crystal & space group & functional & remark & energy of mixing from NdIrInGa4 and NdIrInAl4 in the P4/mmm structure [meV/atom] \\
\hline
NdIrInAl3Ga & Fmmm & r²SCAN & not the ground state; doubtful: it includes the strain energy of another functional's geometry & 8.226 \\